Computed values

Q: What does PET-OMat-S (machine-learned potential) give for rhombohedral BiAsFeAlO6 (R3) (remark: doubtful: the cell and its end members may not have kept one structure)?
A: The energy relative to the composition-weighted average of Bi2FeAlO6 and As2FeAlO6 in their R3 forms is 21.88 meV/atom.